Li3SSe3V in No. 160 / r²SCAN / elastic modulus C33: 15.81 GPa / elastic modulus C44: 9.70 GPa / Hill-averaged Poisson ratio: 0.291 / longitudinal wave velocity of the polycrystalline aggregate: 2.704 km s⁻¹ / transverse acoustic velocity vT in polycrystalline form: 1.468 km s⁻¹ / Debye temperature from elastic wave velocities: 159.3 K
RuCoPt2Al6 in P3m1 / r²SCAN / elastic modulus C33: 295.1 GPa / elastic modulus C44: 72.34 GPa / Hill-averaged Poisson ratio: 0.304 / longitudinal wave velocity of the polycrystalline aggregate: 5.764 km s⁻¹ / transverse acoustic velocity vT in polycrystalline form: 3.061 km s⁻¹ / Debye temperature from elastic wave velocities: 411.6 K
lead lanthanum tantalum oxide (Pb2LaTaO6) in No. 148 / GGA-PBEsol / elastic modulus C33: 139.4 GPa / elastic modulus C44: 48.58 GPa / Hill-averaged Poisson ratio: 0.328 / longitudinal wave velocity of the polycrystalline aggregate: 4.215 km s⁻¹ / transverse acoustic velocity vT in polycrystalline form: 2.134 km s⁻¹ / Debye temperature from elastic wave velocities: 287.0 K
OSeZn2 in No. 115 / r²SCAN / elastic modulus C33: 102.7 GPa / elastic modulus C44: 38.83 GPa / Hill-averaged Poisson ratio: 0.341 / longitudinal wave velocity of the polycrystalline aggregate: 4.978 km s⁻¹ / transverse acoustic velocity vT in polycrystalline form: 2.443 km s⁻¹ / Debye temperature from elastic wave velocities: 321.6 K
lithium rhenium chloride (Li2ReCl6) in No. 162, on the lattice of Li2ReBr6 / DFT-LDA / elastic modulus C33: 1.18 GPa / elastic modulus C44: 1.38 GPa / Hill-averaged Poisson ratio: 0.084
N6S2Sn6Te in No. 162 / GGA-PBEsol / elastic modulus C33: 175.8 GPa / elastic modulus C44: 15.80 GPa / Hill-averaged Poisson ratio: 0.395 / longitudinal wave velocity of the polycrystalline aggregate: 4.732 km s⁻¹ / transverse acoustic velocity vT in polycrystalline form: 1.972 km s⁻¹ / Debye temperature from elastic wave velocities: 264.7 K
AsB2P in No. 122 / HSE / elastic modulus C33: 331.2 GPa / elastic modulus C44: 180.8 GPa / Hill-averaged Poisson ratio: 0.132 / theoretical Vickers hardness (Hv, empirical model): 23.73 GPa / longitudinal wave velocity of the polycrystalline aggregate: 9.356 km s⁻¹ / transverse acoustic velocity vT in polycrystalline form: 6.091 km s⁻¹
Al4As3InN2 in No. 119 / r²SCAN / elastic modulus C33: 118.4 GPa / elastic modulus C44: 54.98 GPa / Hill-averaged Poisson ratio: 0.301 / theoretical Vickers hardness (Hv, empirical model): 6.922 GPa / longitudinal wave velocity of the polycrystalline aggregate: 6.008 km s⁻¹ / transverse acoustic velocity vT in polycrystalline form: 3.204 km s⁻¹
N2TeTi2 in No. 164 / GGA-PBEsol / elastic modulus C33: 184.6 GPa / elastic modulus C44: 73.52 GPa / Hill-averaged Poisson ratio: 0.294 / longitudinal wave velocity of the polycrystalline aggregate: 6.041 km s⁻¹ / transverse acoustic velocity vT in polycrystalline form: 3.264 km s⁻¹ / Debye temperature from elastic wave velocities: 450.7 K
Ta2Pd2AlIn in P-4m2 / DFT-LDA / elastic modulus C33: 248.3 GPa / elastic modulus C44: 81.12 GPa / Hill-averaged Poisson ratio: 0.319 / longitudinal wave velocity of the polycrystalline aggregate: 4.953 km s⁻¹ / transverse acoustic velocity vT in polycrystalline form: 2.556 km s⁻¹ / Debye temperature from elastic wave velocities: 323.8 K
Y6MoO12 in R-3 / GGA-PBEsol / elastic modulus C33: 264.9 GPa / elastic modulus C44: 75.33 GPa / Hill-averaged Poisson ratio: 0.304 / longitudinal wave velocity of the polycrystalline aggregate: 6.729 km s⁻¹ / transverse acoustic velocity vT in polycrystalline form: 3.569 km s⁻¹ / Debye temperature from elastic wave velocities: 502.1 K
copper indium gallium oxide (Cu2InGaO4) in No. 166 / GGA-PBEsol / elastic modulus C33: 413.7 GPa / elastic modulus C44: 23.31 GPa / Hill-averaged Poisson ratio: 0.363 / longitudinal wave velocity of the polycrystalline aggregate: 5.674 km s⁻¹ / transverse acoustic velocity vT in polycrystalline form: 2.632 km s⁻¹ / Debye temperature from elastic wave velocities: 382.8 K